First-principles data

At the HSE06 level, Zn4SeSPo2 (I-4, no. 82) (+3% strain applied along the [110] axis) shows a calculated smallest direct gap of 1.143 eV.

According to LC-ωPBE, delafossite silver aluminum oxide (R-3m, no. 166) (P = 3 GPa) has a calculated smallest direct gap of 9.089 eV.

At the DD-RSH-CAM level, Y2ScInN4 (I4/mmm, no. 139) shows a calculated smallest direct gap of 1.475 eV.

According to TPSS, FrNaHgS2 (I-4m2, no. 119) has a calculated smallest direct gap of 0.911 eV.

According to HSE06, PbHg2ZnS4 (I-42m, no. 121) has a calculated smallest direct gap of 2.202 eV.

At the MN15 level, Sn2Bi2STe4 (R3m) shows a calculated smallest direct gap of 1.628 eV.

According to DD-RSH-CAM, LaAlBr6 (Fm-3m, no. 225) has a calculated smallest direct gap of 4.994 eV.

In the lab, SiC (cubic, F-43m) at ambient pressure shows a smallest direct gap of 6.0 eV (300 K). At the HSE06 level, silicon carbide (Imm2, no. 44) (P = 8 GPa) shows a calculated smallest direct gap of 2.474 eV.